Calculated properties

Task: estimate the DFT-PBEsol result for In3Ga3P2As2Sb2 [Pmm2] (1 + 1 superlattice).
Answer: formation energy -0.2 eV per atom

Task: estimate the PBE+D3(BJ) result for a nanosheet of indium(II) telluride.
Answer: formation energy -0.2 eV per atom

Q: What does GFN1-xTB (tight binding) give for hexagonal ordered W0.5Mo0.5SeS [P-6m2] (2/2 superlattice) (remark: doubtful: it relaxed to a cell whose proportions differ from the given one's by over 8%)?
A: The hole mass (harmonic mean over directions) is 1.087 m_e, the shear modulus (Hill average) is 33.11 GPa, the Young's modulus (Hill average) is 82.85 GPa, the elastic constant C11 is 166.1 GPa, the elastic constant C12 is 30.84 GPa and the elastic constant C13 is 10.69 GPa.

Q: What does DFT-PBE give for tetragonal ordered Zr0.5Ti0.5CrN2 [P4/mmm] (2/2 superlattice)?
A: The net magnetic moment is 0.7 μB per atom.

Q: What does PBE+D3(BJ) give for a nanosheet of InSbTe3 (2L, parallel, top-layer Te over bottom-layer Sb)?
A: The binding energy of the two layers is 0.419 J/m².

Q: What does HSEsol give for a sheet of InSe (two layers, turned 180°, Se over a hollow)?
A: The electron affinity is 4.5 eV.

Q: What does AM05 give for hexagonal ordered LiTa0.5Nb0.5NCl [P-6m2] (1/1 superlattice) (remark: doubtful)?
A: The density of states within about 0.4 eV of the Fermi level is 0.430 states/eV per atom.

Q: What does PET-MAD-S 1.6 (machine-learned potential) give for monoclinic HfZrCN [C2/m] (1/1 superlattice)?
A: The volume is 12 Å³ per atom.